Calculated properties

When RuNiPtTi in F-43m is calculated with SOGGA, the lowest zone-centre optic mode frequency (negative when imaginary) is 90.07 1/cm.
We ran SevenNet-0 (machine-learned potential) on ordered Hf3Al0.5Ga0.5 in P-6m2 and found that its lowest zone-centre optic mode frequency (negative when imaginary) is 16.46 1/cm.
When SrPtGa6 in P4/mmm is calculated with MACE-MPA-0 (machine-learned potential), the lowest zone-centre optic mode frequency (negative when imaginary) is 49.37 1/cm.
When Zn2HgS2Te in I-4m2 is calculated with PET-OMat-S (machine-learned potential), the lowest zone-centre optic mode frequency (negative when imaginary) is 38.36 1/cm.
We ran SevenNet-l3i5 (machine-learned potential) on Y2MnPd4As3 in P-4m2 and found that its lowest zone-centre optic mode frequency (negative when imaginary) is 41.66 1/cm.
We ran MACE-MPA-0 (machine-learned potential) on Pd6Ni in C2/m and found that its lowest zone-centre optic mode frequency (negative when imaginary) is 87.06 1/cm.
When Na2CdZnF6 in Fm-3m is calculated with PET-MAD-S 1.6 (machine-learned potential), the lowest zone-centre optic mode frequency (negative when imaginary) is -141.2 1/cm.
When Y4SbTe3 in Cmmm is calculated with SevenNet-l3i5 (machine-learned potential), the lowest zone-centre optic mode frequency (negative when imaginary) is -44.24 1/cm.
When Ni3PtCu4 in P2/m is calculated with MACE-MPA-0 (machine-learned potential), the lowest zone-centre optic mode frequency (negative when imaginary) is 95.43 1/cm.
When MoPdNi2Ge2 in P4mm is calculated with MACE-MPA-0 (machine-learned potential), the lowest zone-centre optic mode frequency (negative when imaginary) is 93.71 1/cm.
When Ta2MoAl8Ni in P3m1 is calculated with EAM (force field), the lowest zone-centre optic mode frequency (negative when imaginary) is -68.55 1/cm.
We ran rVV10 on C20H20S2 in P-1 (under an applied pressure of 2 GPa) and found that its lowest zone-centre optic mode frequency (negative when imaginary) is 69.36 1/cm.
We ran GGA-PBEsol on NbMoPtAl5 in Pmm2 and found that its lowest zone-centre optic mode frequency (negative when imaginary) is 106.9 1/cm.
When SrPtAs2 in Cmcm is calculated with PET-OMat-S (machine-learned potential), the lowest zone-centre optic mode frequency (negative when imaginary) is 38.06 1/cm.
We ran GGA-PBEsol on Ce2Rh3Al in R-3m and found that its lowest zone-centre optic mode frequency (negative when imaginary) is 74.46 1/cm.
When Y5N3O3 in Pmm2 is calculated with SevenNet-l3i5 (machine-learned potential), the lowest zone-centre optic mode frequency (negative when imaginary) is 31.37 1/cm.
When Y2InC in P63/mmc is calculated with SevenNet-l3i5 (machine-learned potential), the lowest zone-centre optic mode frequency (negative when imaginary) is 48.00 1/cm.
When LaAu2GaO4 in C2/m is calculated with SevenNet-l3i5 (machine-learned potential), the lowest zone-centre optic mode frequency (negative when imaginary) is -26.02 1/cm.
When Rb2ZnSnTe4 in I-42m is calculated with PET-OMAD-S+D3(BJ) (machine-learned potential), the lowest zone-centre optic mode frequency (negative when imaginary) is 39.59 1/cm.
We ran PET-OMat-S (machine-learned potential) on NiCu10Al3 in P3m1 and found that its lowest zone-centre optic mode frequency (negative when imaginary) is 30.10 1/cm.
When RbNaPb2P2 in P3m1 is calculated with GGA-PBEsol, the lowest zone-centre optic mode frequency (negative when imaginary) is 28.03 1/cm.
We ran MACE-MPA-0 (machine-learned potential) on Ni2CoCuIn2 in P3m1 and found that its lowest zone-centre optic mode frequency (negative when imaginary) is 91.17 1/cm.
When FeCo3B4 in Pmm2 is calculated with MACE-MPA-0 (machine-learned potential), the lowest zone-centre optic mode frequency (negative when imaginary) is 164.6 1/cm.
We ran rVV10 on CdSnSeTe in P3m1 and found that its lowest zone-centre optic mode frequency (negative when imaginary) is 12.18 1/cm.
When Ru2CoCu5 in P3m1 is calculated with PET-OMat-S (machine-learned potential), the lowest zone-centre optic mode frequency (negative when imaginary) is 40.94 1/cm.
When Co7Al2 in P-3m1 is calculated with PET-OMat-S (machine-learned potential), the lowest zone-centre optic mode frequency (negative when imaginary) is 117.4 1/cm.
We ran r2SCAN+D3(BJ) on C16H15 in P-1 and found that its lowest zone-centre optic mode frequency (negative when imaginary) is 50.90 1/cm.
We ran GGA-PBEsol on Nb2MoPt in P4/mmm and found that its lowest zone-centre optic mode frequency (negative when imaginary) is 115.6 1/cm.
When Al2AgCu4 in R3m is calculated with SevenNet-0 (machine-learned potential), the lowest zone-centre optic mode frequency (negative when imaginary) is 40.35 1/cm.
When C5H5BrClN in Pca21 (at 0.5 GPa) is calculated with rVV10, the lowest zone-centre optic mode frequency (negative when imaginary) is 18.51 1/cm.
When CaInAsS in R3m is calculated with GGA-PBEsol, the lowest zone-centre optic mode frequency (negative when imaginary) is 40.96 1/cm.
We ran GGA-PBEsol on V2Cu3Pd3 in Fmmm and found that its lowest zone-centre optic mode frequency (negative when imaginary) is 83.55 1/cm.